Computed values

- HCHO on Si-terminated h-MoSi2(10-11): rev-vdW-DF2 zero-point energy change on adsorption 0.11 eV, net Bader charge on the adsorbate -1.36 e, work function change on adsorption (one adsorbate per 1.07 nm²) -0.24 eV, highest harmonic wavenumber of the adsorbate 2983 cm-1
- Ir(111) with adsorbed ZnF2: rev-vdW-DF2 zero-point energy change on adsorption 0 eV, net Bader charge on the adsorbate -0.30 e, work function change on adsorption (one adsorbate per 1.03 nm²) 1.12 eV, highest harmonic wavenumber of the adsorbate 618 cm-1
- AlCp adsorbed on Al/Ni-terminated NiAl(110): rev-vdW-DF2 zero-point energy change on adsorption 0.04 eV, net Bader charge on the adsorbate 0.81 e, work function change on adsorption (one adsorbate per 0.94 nm²) -0.92 eV, highest harmonic wavenumber of the adsorbate 3156 cm-1
- Cu(111) with adsorbed SiH(CH3)3: rev-vdW-DF2 zero-point energy change on adsorption -0.01 eV, net Bader charge on the adsorbate 0.05 e, work function change on adsorption (one adsorbate per 0.9 nm²) -0.90 eV, highest harmonic wavenumber of the adsorbate 3017 cm-1
- Mo(110) with adsorbed Mo(C6H6)2: rev-vdW-DF2 zero-point energy change on adsorption -0.14 eV, net Bader charge on the adsorbate -0.61 e, work function change on adsorption (one adsorbate per 1.75 nm²) -0.90 eV, highest harmonic wavenumber of the adsorbate 3099 cm-1
- Si2H6 on the Si-terminated (111) surface of NiSi2: rev-vdW-DF2 zero-point energy change on adsorption 0.02 eV, net Bader charge on the adsorbate -0.04 e, work function change on adsorption (one adsorbate per 1.15 nm²) -0.04 eV, highest harmonic wavenumber of the adsorbate 2150 cm-1